Calculated properties

When ZnGa4P4S (R3m) is calculated with PBEsol, the total (electronic + ionic) dielectric constant is 12.0.
When Bi<sub>2</sub>InCa (C2/m, No. 12) is calculated with HSE06, the density of states within about 0.4 eV of the Fermi energy is 0.391 states/eV per atom.
When Hf4SiC2As (P-6m2) is calculated with PBEsol, the wavenumber of the lowest-lying optical phonon at the Brillouin zone centre (negative if imaginary) is 71.03 cm^-1, the basal-plane resistivity due to electron-phonon scattering at 300 K is 19.80 uOhm cm, the phonon-induced electrical resistivity in the c direction at 300 K is 46.83 uOhm cm, the electron-phonon coupling parameter is 0.264 and the electron mean free path at 300 K is 9.397 nm.
We ran PET-OMAD-S (machine-learned potential) on AlY<sub>2</sub>Si<sub>2</sub> (Immm, No. 71) (+1% equibiaxial strain in (001)) (remark: without LO-TO splitting) and found that its maximum zone-center phonon frequency (no LO-TO splitting) is 374 cm^-1.